compound & system & functional & remark & Arrhenius E$_{a}$ of the reaction from the adsorbed state at 400 °C [eV] & log10 of the first-order rate constant for reaction of the adsorbed species, in s⁻¹, at 400 °C & log10 k$_{r}$ (reverse reaction, k$_{r}$ in s⁻¹) at 400 °C & log10 of the reaction probability per impingement at T = 400 °C \\
\hline
OH-terminated amorphous SiO$_{2}$ (4.1 OH nm⁻²) & reaction O-H* + MoCl5 → O-MoCl4* + HCl at a full inhibitor layer of 1,3-dimethylimidazol-2-ylidene (bound by IMe + H* → C5H9N2*; 0.7 per nm²), 10 Pa gas pressure, 1.45 nm² cell & transition-state theory on HSE06-D3(BJ)//r2SCAN+rVV10 & not checked against measurements; one patch of a glass that a learned potential made; the slab has a lower form; with estimated vibrations & 2.02 & -1.9 & 9.5 & -2.6 \\